Simulation summary

slab model of the orthorhombic Pca21 HfO2 (111) surface (free-standing, 3 cation layers), polar axis: c, adsorbed H2O: 4 per face, cell area: 45 Å² by r2SCAN+rVV10 (remark: not checked against measurements) => E(parent bulk) − E(monoclinic P21/c bulk) 44.8 meV per cation